First-principles data

zinc-blende Ge0.5Si0.5, Ba on the Si site
functional: DFT-r2SCAN
distance between Ba and its nearest neighbor Ge in the 0 charge state: 2.85 angstrom
off-center displacement of Ba (charge state 0): 1.23 angstrom
distance between Ba and its nearest neighbor Ge in the -1 charge state: 3.02 angstrom
off-center displacement of Ba (charge state -1): 1.24 angstrom
distance between Ba and its nearest neighbor Ge in the -2 charge state: 3.06 angstrom
off-center displacement of Ba (charge state -2): 1.25 angstrom